Simulation summary

PBEsol gives an atomically thin sheet of BrGe₂P (-2% biaxial strain in its plane) an EA of 4.2 eV.
PET-OMAD-S+D3(BJ) (machine-learned potential) predicts that Al₂GaSb₃ (space group P3m1, #156) (+2.4% biaxial strain in the (10-10) plane, other dimensions held) has a lowest optical phonon frequency at Γ (imaginary shown as negative) of 44.62 cm^-1.
PET-OMAD-S+D3(BJ) (machine-learned potential) predicts that Al₄GaP₅ (space group I4̄, #82) has a volume of 20 A^3/atom.
LDA gives GeN₈Si₃Sn₂ (space group Pm, #6) (-3% biaxial strain in the (010) plane) a calculated minimum direct band gap of 2.341 eV.
r2SCAN gives HfO₄V (space group P4/mmm, #123) a D_calc of 8.323 g cm⁻³, a mean nearest-neighbor separation of 2.099 Å, a cell length a of 3.464 Å, a lattice parameter c of 4.878 Å and an average V-site bond length (8 nearest neighbors) of 2.089 Å.
HSE06 gives an atomically thin sheet of In₂SeTe (remark: doubtful) an EA of 3.9 eV.
SevenNet-0 (machine-learned potential) gives Fe₅Ti₃ (space group Im3̄m, #229) (-2% biaxial strain in the (001) plane) a total energy per atom referenced to zero strain of 6.952 meV per atom and a mean in-plane stress σ_∥ (positive = tensile) of -4.260 GPa.
r2SCAN predicts that WMoO6 (space group P4mm) (remark: doubtful) has a hole conductivity effective mass (directional harmonic mean) of 1.617 mₑ.